formula  symmetry  functional  remark  formation energy per atom [eV per atom]  measured
Hf4GaC2Se  P-6m2  PBEsol+SOC  doubtful: it includes the strain energy of another functional's geometry  -1.0  -
Sn2TeSe2S4  C2  rVV10  -  -0.3  -
Ni3V2O8  Cmce  r2SCAN meta-GGA  -  -2.0  -
IrNiCuAl3  P4mm  MACE-MPA-0 (machine-learned potential)  -  -0.6  -
Co4HfV3  Im-3m  TPSS  doubtful: it includes the strain energy of another functional's geometry  -0.1  -
TlGaSSe  P6_3mc  rVV10  -  -0.3  -
Nb3Ru  Immm  PET-OMAD-S (machine-learned potential)  -  -0.2  -
TaWRu4Ag2  C2/m  PET-MAD-S 1.6 (machine-learned potential)  -  0.3  -
LaGaF6  Fm-3m  rSCAN  doubtful: it includes the strain energy of another functional's geometry  -3.6  -
Ni3Al2Sn  P-3m1  HSE06 hybrid DFT  -  -0.5  -
rutile TiO2  P42/mnm  HSE06 hybrid DFT  doubtful: it includes the strain energy of another functional's geometry  -3.2  formation enthalpy -944 kJ/mol, or -3.261 eV/atom (rutile, 298 K)
CaWSe2O2  I4_1  optB88-vdW  -  -1.7  -
ordered Ba0.5Ca0.5AgTeF  P4mm  r2SCAN-L  -  -2.0  -
Li2RuIn  F-43m  HSE06 hybrid DFT  -  0.0  -
Ti2WNi  Fm-3m  MS-B86bl  -  -0.2  -
Ca2HgCuP2  P-6m2  HSE06 hybrid DFT  -  -0.6  -